amorphous InGaZnO4 (cooled at 270 K/ps), O atom (neighbours Ga at 1.88 Å (which has 3 O), Zn at 2.07 Å (4 O), In at 2.34 Å (6 O), In at 2.39 Å (5 O); 2.88 Å from the defect) at an O vacancy holding one H (charge +1; as H on metal; the missing O was bonded to 1 In and 2 Ga; nearest metals Ga at 1.8 Å, Ga at 2.0 Å, In at 2.5 Å, In at 3.2 Å and Zn at 3.2 Å) by LAK ΔSCF on r2SCAN geometries (remark: not checked against measurements; a learned potential made the glass; includes a lasting rearrangement of the glass; without the cell's charged background, about 0.2 eV higher per unit of positive charge) => O 1s binding energy relative to the average for oxygen in the defect-free film 0.50 eV
rock salt MgO, N_O, lowest-energy configuration for each charge state by DFT-r2SCAN (remark: not checked against measurements) => defect relaxation volume for q = 0 3.1 Å3
α-Al2O3 (#167), Be_Al by DFT-HSE06 (remark: not checked against measurements) => 300 K emission peak width (FWHM) for capture of a CBM electron by the 0 charge state 0.82 eV
isolated O⁰–Pb⁰ atom pair, lowest potential curve found, separated-atom asymptote set to zero by scalar-relativistic Hartree-Fock (remark: not checked against measurements; lacks spin-orbit coupling, which matters here) => pair potential V(r) at r = 0.9 Å 130.1 eV, pair potential V(r) at r = 1 Å 82.73 eV, pair potential V(r) at r = 1.1 Å 52.25 eV, pair potential V(r) at r = 1.2 Å 31.66 eV, pair potential V(r) at r = 1.3 Å 18.11 eV, pair potential V(r) at r = 1.4 Å 9.569 eV
gas-phase formation of NbHF4 and SiH3SiH2F from NbF5 and Si2H6 via ligand exchange by CCSD(T)//ωB97X-D3(BJ) (remark: not checked against measurements) => Δ_rH(298 K) 42.5 kJ mol⁻¹
Nb (#229), niobium diffusion via vacancies, native-atom diffusion, not impurity diffusion by optB86b-vdW on r2SCAN geometries (remark: not checked against measurements) => 3D migration barrier 0.56 eV
WSi2 (#139), C_Si by RPBE (remark: not checked against measurements) => relative formation energy of C (most stable site = 0) under extreme W-rich conditions, at which a native defect forms at no energy cost 0.00 eV, relative formation energy of C (most stable site = 0) under extreme Si-rich conditions, at which a native defect forms at no energy cost 1.69 eV, defect formation energy relative to the lowest-energy C site, with chemical potentials halfway between their extremes 0.00 eV
amorphous In-Ga-Zn oxide (In:Ga:Zn = 2:1:1), O atom (bonded to 2 In, 1 Ga and 1 Zn; 3.84 Å from the defect) at interstitial H (charge -1; as H on metal; nearest metals In at 1.8 Å, Ga at 2.6 Å, Zn at 2.7 Å, Zn at 2.7 Å and In at 2.7 Å) by DFT-r2SCAN (remark: not checked against measurements; a learned potential made the glass; usually not the lowest form at this charge; includes a lasting rearrangement of the glass; without the cell's charged background, about 0.2 eV higher per unit of positive charge; with the core hole its sign may differ) => O 1s BE shift (initial state only) vs. mean O BE of the defect-free film -0.20 eV, initial-state contribution to the O 1s binding energy shift, referenced to the same atom with no defect present -0.03 eV
CH3C(CH2)(CH3)N adsorbate on the mixed molybdenum/nitrogen termination of beta-Mo2N(001) by rev-vdW-DF2 => adsorbate net charge from Bader charge analysis -1.22 e, ΔΦ_ads at an area of 1.08 nm² per adsorbate -0.30 eV, largest harmonic frequency of the adsorbed species 3014 cm-1
indium gallium oxide (amorphous, 2 In per 1 Ga), In atom (with a share of the trapped electrons; neighbours O at 2.09, 2.14, 2.17 and 2.37 Å; nearest metal Ga at 2.91 Å; 1.74 Å from the defect) at an O vacancy (charge 0; the missing O was bonded to 1 In and 2 Ga; nearest metals In at 1.7 Å, Ga at 1.8 Å, Ga at 2.5 Å, Ga at 3.3 Å and In at 3.4 Å) by r2SCAN ΔSCF (remark: not checked against measurements; a learned potential made the glass; includes a lasting rearrangement of the glass) => In 3d binding energy relative to the average for indium in the defect-free film -0.21 eV
interstitial O2 in amorphous InGaZnO_x (In:Ga:Zn = 1:2:1), E_F = E_CBM, with respect to O2(g), site bordering a void, geometry at charge 0: spin-triplet O2, both O atoms without metal bonds by HISS (remark: a learned potential made the glass; not checked against measurements, and a related check on crystals missed; without dispersion; one site in one model) => energy required to form the defect in charge state 0 0.74 eV, energy required to form the defect in charge state -1 -0.43 eV
hydrogenated amorphous silicon carbonitride (SiCN:H) with 39% H (modelled as Si36N22C28H54), reaction Si-N + H2O → Si-OH + H-N of one molecule with one Si-N bond, at one 1.75 Å bond picked for a low transition state, with the attacked Si bonded to 1 H and 3 N, and the leaving N to 3 Si at angles of 113° and 122° to the bond, at the transition state by r2SCAN+rVV10 (remark: the glass is a bond-switching model; the highest of 2 saddles) => net Bader charge of the silicon atom under attack 2.99 e, QTAIM charge of the leaving N atom -2.18 e, Bader charge q of the O from the incoming molecule -1.32 e, QTAIM charge of the transferred H atom 0.55 e
w-AlN with 12.5% of the cation sites occupied by Mg and 12.5% by Hf (dopants in every other c-plane only), relaxed lattice, Al36Mg6Hf6N48 simulation cell, single ferroelectric domain by DFT-HSE06 (remark: the same calculation in r2SCAN+rVV10 missed its lab check) => piezoelectric strain constant d33 9.3 pm/V, piezoelectric strain constant d31 -3.7 pm/V, piezoelectric strain constant d15 -3.5 pm/V, thin-film piezoelectric coefficient d33,f along c, substrate-clamped 6.24 pm/V
interstitial O2 in amorphous InGaZnO_x (In:Ga:Zn = 1:1:2), site: beside a void, form at q = 0: triplet O2, metal bonds: none on either O by HSE06 (relaxed in HSE06) (remark: a learned potential made the glass; not checked against measurements, and a related check on crystals missed; one site in one model) => (-/0) CTL below the CBM 0.69 eV
SiH3Br(a) → SiH2Br(a) + H(a) on the Si-terminated (111) face of TiSi2, Strukturbericht C54 by harmonic transition-state theory on optB88-vdW//rev-vdW-DF2 (remark: the same calculation in rev-vdW-DF2 missed its lab check on barriers; the saddle is mainly another motion than the bond's breaking) => log10 of the reverse rate constant in s⁻¹ at 300 °C, per site at unit coverages 5.6, reactive sticking coefficient at 300 °C (log10) -2.9
clean Rh(111), ordered monolayer of the thiol C12H26S (R-SH → RS* + ½ H2, R = dodecyl), packing density 5.36 molecules/nm², 1 per supercell by rev-vdW-DF2 (remark: this kind of calculation missed its lab check; such tilts were far too large) => chain tilt angle from the surface normal 1 deg
Pca2₁ ZrO2 with 6.25% In on cation sites, compensated by vacancies on 1.56% of O sites, ε_biax = +2%, (111) film, one Zr30In2O63 SQS, monodomain, axes: 1 long, 3 along P (P = 0 in fluorite) by DFT (LDA) (remark: not checked against measurements) => stiffness matrix element C44 75 GPa, stiffness matrix element C55 62 GPa, stiffness matrix element C66 99 GPa
AlSb (#216), substitutional Si on the Al site at the (111) intrinsic stacking fault, charge state +1, relative to its bulk site on the lower-energy side of the polar fault by r2SCAN (VASP) (remark: not checked against measurements; uncertain by about 0.005 eV from the potential step across the fault) => site energy ΔE in a hexagonal (h) stacking environment, 0.5 Å from the centre of the planar defect towards the cation-terminated face 0.009 eV, site energy at 3.1 Å from the fault center toward the anion face (hexagonal stacking) 0.014 eV, relative energy of the site with local cubic stacking 4.0 Å from the fault midplane on the cation-face side 0.000 eV, relative energy of the site with local cubic stacking 11.2 Å from the fault midplane on the cation-face side 0.000 eV
surface step NH3* + Cl* → NH2* + HCl* on an Mo(110) slab carrying 5.3 preadsorbed Cl atoms per nm², supercell area of 1.12 nm² by harmonic transition-state theory on rev-vdW-DF2 (remark: this method missed its lab check on clean surfaces' barriers; the layer rearranges into a higher form than its reference, and a lower one may exist; a lower minimum lies just before the saddle) => log10 of the forward rate constant in site⁻¹ s⁻¹ at 200 °C and unit coverages -2.5, log10 of the forward rate constant in site⁻¹ s⁻¹ at 300 °C and unit coverages 0.1, log10 of the forward rate constant in site⁻¹ s⁻¹ at 400 °C and unit coverages 2.0
isolated Ru adatom on Ru(0001) with 0.25 ML of W substituted into the surface layer by r2SCAN+rVV10 (remark: this method missed its lab check on metal adatoms; the program warned about an electronic state; the added element's arrangement is assumed) => E_ads (vs. isolated atom, negative = bound) -5.530 eV
Hf2P (#58) by rev-vdW-DF2 (remark: not checked against measurements) => ΔG_f at T = 200 °C (harmonic, reference states: solid Hf, black P) -1.000 eV atom⁻¹, ΔG_f at T = 300 °C (harmonic, reference states: solid Hf, black P) -0.995 eV atom⁻¹, ΔG_f at T = 400 °C (harmonic, reference states: solid Hf, black P) -0.990 eV atom⁻¹
(111) surface of silicon with one H atop every top-layer Si atom, etch step (*Si)3SiF + H2O(g) → (*Si)2SiF(OH) + *SiH (H2O breaking the Si-Si back bond), 1.15 nm² supercell by transition-state theory on RPBE//r2SCAN+rVV10 (remark: r2SCAN+rVV10 missed its lab check on barriers) => log10 of the reaction rate per free site (s⁻¹) from the gas at 1 Torr and 25 °C -30.0, log10 of the reaction rate per free site (s⁻¹) from the gas at 1 Torr and 250 °C -16.2, log10 of the reaction rate per free site (s⁻¹) from the gas at 1 Torr and 600 °C -8.6
gas-phase reaction MoO2Br2 + Si(OH)2(OSiH3)2 → MoO(OSi(OH)(OSiH3)2)(OH)Br2, second reactant: a molecular model of a geminal silanol; surface modeled: silica by transition-state theory with Eckart tunneling on PW6B95-D3(BJ)//ωB97X-D3(BJ) (remark: not checked against measurements) => log10 k at 100 °C (high-pressure limit, k in cm³ molecule⁻¹ s⁻¹) -24.2, log10 k at 200 °C (high-pressure limit, k in cm³ molecule⁻¹ s⁻¹) -22.9, log10 k at 300 °C (high-pressure limit, k in cm³ molecule⁻¹ s⁻¹) -22.0, log10 k at 400 °C (high-pressure limit, k in cm³ molecule⁻¹ s⁻¹) -21.3
Si DB with N_2O backbonding near the Si2N2O/Si(001) interface, 3.4 Å into the amorphous Si2N2O from interface 2, total charge 0, reaction: Si-F + H2O → Si-OH + HF by RPBE (remark: one path at one site in one model; the end differs between HSE06 and r2SCAN; no saddle lies above both ends; not checked against measurements) => reverse reaction barrier 0.00 eV